Computed values

Compound; Space group; Theory; E_surf [J/m2]
(201)-oriented Ca3La8N9H2 surface; C2/m, no. 12; r2SCAN+rVV10; 0.91